Crystal	Case	Method	Remark	Ea from the adsorbed state [eV]	ETS relative to the separated reactants [eV]
non-crystalline HfO2 with 6.7 surface OH groups per square nanometer	reaction O-H* + Ge2H6 → O-GeH3* + GeH4, 1.19 nm² cell	HSE06-D3(BJ)//r2SCAN+rVV10	r2SCAN+rVV10 missed its lab check on barriers; a higher saddle may lie on the way; an approximate top, which may be no true saddle; one patch of a glass that a learned potential made	1.07	0.24